Computed values

Compound; Symmetry; Case; Theory; Result
cubic iridium; Fm-3m; He_{i} diffusion, highest-energy TS for 3D migration, He neighbors: 2 Ir; r2SCAN; "energy ħω of the lower of the two He modes transverse to the diffusion path (frozen lattice) 56 meV; energy ħω of the higher of the two He modes transverse to the diffusion path (frozen lattice) 141 meV"
cubic rhodium; Fm-3m; He_{i}, a further low-energy defect structure, 4 Rh adjacent to the He atom, which lies 1.65 Å from the closest ideal Rh site; r2SCAN; "lowest of the three local vibrational mode energies of He (host atoms fixed) 54 meV; He vibrational energy ħω (middle of three modes, frozen host lattice) 54 meV; energy of the highest of the three local vibrational modes of He in a frozen host lattice 54 meV"